{"formula": "Rb3Ta2AsS11", "sg": "Cc", "case": "on the r2SCAN+rVV10 structure", "xc": "G₀W₀@HSE06", "computed least direct gap [eV]": 3.62, "observed": "optical gap 2.21 eV (powder, electronic absorption spectroscopy)"}
{"formula": "marcasite-type osmium diphosphide", "xc": "PBE0", "computed least direct gap [eV]": 2.52}
{"formula": "Cu3Bi6S10I", "sg": "Pnma", "case": "structure from r2SCAN relaxation", "xc": "TASK", "computed least direct gap [eV]": 1.12}
{"formula": "spinel iron chromium sulfide", "sg": "Fd-3m", "xc": "r²SCANh", "computed least direct gap [eV]": 1.59}
{"formula": "defect chalcopyrite zinc thiogallate", "sg": "I-4", "xc": "revPBE", "computed least direct gap [eV]": 2.21}
{"formula": "RbPSe6", "sg": "Pca2_1", "case": "after r2SCAN+rVV10 structural relaxation", "xc": "r²SCAN0", "computed least direct gap [eV]": 3.51}
{"formula": "cristobalite-type BPO4", "sg": "I-4", "case": "on the r2SCAN structure", "xc": "r²SCAN0", "computed least direct gap [eV]": 10.93}
{"formula": "ZnSO4·7H2O", "sg": "P2_12_12_1", "xc": "LAK", "computed least direct gap [eV]": 5.20}